Computed values

1. anatase TiO2 (I41/amd) with W on 6.25% of the Ti sites (1.8×10²¹ cm⁻³), periodic array of neutral dopants, at the undoped r2SCAN lattice, no spin-orbit coupling: r²SCAN (remark: the same calculation in HSE06 missed its lab check; the band is ill-defined at some k-points; the Fermi level is uncertain) Fermi level above the valence band edge 3.331 eV